Calculated properties

According to r2SCAN+rVV10, lone cesium adatom on suspended monolayer graphene with a carbon monovacancy (where it lands) has a Bader charge of Cs of 0.89 e, a Hirshfeld moment of Cs of 0.01 μB, a net spin moment of 1 μB and a shortest Cs-C distance of 3.07 Å.

According to r2SCAN, an interstitial Cs atom in amorphous hydrogenated silicon nitride, a-SiN:H, containing 20 at.% H (charge +1, mean over cells) (remark: the glass is a bond-switching model; the guest binds to a flaw of the glass in some cells) has a Bader charge of Cs (at the start of migration) of 0.85 e, a net spin moment (at the start of migration) of 0 μB, a distance from Cs to its nearest atom (at the start of migration) of 2.66 Å and a strain energy of the glass (at the start of migration) of 0.55 eV.